First-principles data

## orthorhombic Cu5 Pd5 Sr2 [Pmmm]
r²SCAN results
Sr 4d partial density of states at the Fermi level per eV per Sr atom: 0.13
Pd 4d partial density of states at the Fermi level per eV per Pd atom: 0.18
Cu 3d partial density of states at the Fermi level per eV per Cu atom: 0.073